Simulation summary

We ran DFT-r2SCAN on AgCu3Ni2Al2 (space group Pmm2) and found that its ρ_calc is 7.829 g/cm3, its mean nearest-neighbour distance is 2.532 Å, its lattice constant a is 3.705 Å, its length of lattice vector b is 3.720 Å, its lattice parameter c is 7.232 Å and its mean separation ⟨d⟩ between aluminum and its 12 closest neighbors is 2.604 Å.

We ran DFT-PBEsol on AuSnAl6 (space group P4/mmm) (periodic 1/1 multilayer) and found that its formation enthalpy is 0.0 eV per atom.

We ran SevenNet-l3i5+D3(BJ) (machine-learned potential) on InGa2N3 (space group P3m1) and found that its formation enthalpy is -0.3 eV per atom.

When a sheet of ScSbSeTe2 (two layers, turned 180°, Te over Sc) is calculated with PBE+D3(BJ), the bilayer binding energy is 0.410 J/m².

We ran HSEsol on cubic inverse perovskite Sr3GeO and found that its theoretical energy band gap is 0.2 eV.

When V2WTiO8 (space group P2) (periodic 1/1 multilayer) is calculated with DFT-PBEsol, the near-Fermi-level density of states (DOS, window half-width ≈ 0.4 eV) is 0.476 states/eV per atom, the spin polarization near E_F is 69.92 % and the highest spin moment of any atom is 1.605 μ_B.

We ran TPSS on ReWNb (space group Cmme) (periodic 2/2 multilayer) and found that its near-Fermi-level density of states (DOS, window half-width ≈ 0.4 eV) is 0.589 states/eV per atom.

We ran AM05 on In2CuAgSe2S2 (space group C2) (periodic 1/1 multilayer) and found that its formation enthalpy is -0.4 eV per atom.